SevenNet-0 (machine-learned potential) gives Sc3IrO (R-3c) an elastic constant C44 of 70.72 GPa, a ν (Hill average) of 0.259, a longitudinal sound velocity vl (polycrystalline) of 4.952 km s⁻¹, an isotropic aggregate VS of 2.823 km s⁻¹ and a θD from elastic constants of 375.2 K.
vdW-DF predicts that InGa3P4 (P3m1) has a theoretical minimum direct energy gap of 1.032 eV.
DFT-r2SCAN predicts that an ultrathin sheet of WMoS3Se (in-plane uniaxial ε = -2%, ⊥ shortest lattice translation) (remark: doubtful) has an ionization potential of 6.06 eV.
HSE06+BSE predicts that scheelite-type barium tungsten oxide (I41/a) (shear strain of +2.25% between the [001] and [110] directions) has a binding energy of the lowest Q = 0 exciton of 2.071 eV, an energy of the lowest optically active exciton of 4.649 eV and a n_BSE(589 nm) of 1.919. In the lab, unstrained BaWO4 (tetragonal, I41/a) shows a refractive index of 1.84 (at 1064 nm).
DFT-PBEsol predicts that AuBi2F8 (C2/m) (remark: doubtful) has an average nearest-neighbor distance at the 4-coordinate Au site of 2.164 Å.
MACE-MPA-0 (machine-learned potential) gives SrYMg4Co2 (Amm2) (remark: without LO-TO splitting) a highest optical phonon frequency at Γ of 240 cm^-1.
DFT-PBEsol gives HfPd6Al (Amm2) an average DOS within approximately ±0.4 eV of the Fermi level of 0.506 states/eV per atom.
PET-OMat-S (machine-learned potential) gives HfZnGa (P63/mmc) a Hill shear modulus of 74.55 GPa, a Young's modulus (Voigt–Reuss–Hill average) of 183.7 GPa, an elastic constant C11 of 205.2 GPa, an elastic constant C12 of 63.46 GPa, an elastic constant C13 of 76.01 GPa and an elastic constant C33 of 186.0 GPa.